Computed values

Formula & Space group & System & Functional & Result \\
\hline
Fe6RhSi & P4/mmm & (111) surface plane & DFT (r2SCAN) & surface energy σ 2.4 J m⁻² \\
2H-AgCoO2 & P63/mmc & - & DFT (r2SCAN) & shear modulus G 59 GPa; elastic modulus 159 GPa \\